compound, symmetry, case, method, distance from Zn to C (the 4 nearest C) [Å], stretching force constant between Zn and C (the 4 nearest C) [eV/Å²], distance from Zn to Si (the 6 nearest Si) [Å], stretching force constant between Zn and Si (the 6 nearest Si) [eV/Å²]
3C-CSi, No. 216, "Zn interstitial defect (Znᵢ), q = +2", PBEsol, 1.95, 10.6, 2.34, 7.7